First-principles data

Crystal, Case, Functional, Remark, Result
CHOH(ads) on Ir(211) with an initial acetylacetonate coverage of 1.6 per nm², "1.82 nm² cell, acac: acetylacetonate", RPBE//rev-vdW-DF2, the same calculation in rev-vdW-DF2 missed its lab check on clean surfaces; the layer has a lower arrangement that the search missed; the search may have missed a lower arrangement of the layer, "formation energy taking CH₄(g), H₂O(g) and H₂(g) as reference states 1.13 eV"
carbon interstitial (C_i) in the vicinity of the SiO₂–4H-SiC(11̄00) interface, "0.9 Å into the 4H-SiC from interface 1, bonded to 3 C at charge +2, bonded to 3 C + 1 Si at charge -2, Fermi level at the VBM of 4H-SiC, against graphite", r2SCAN, one site in one model; includes a wider rearrangement of the stack; not checked against measurements, formation energy (q = +2) 1.93 eV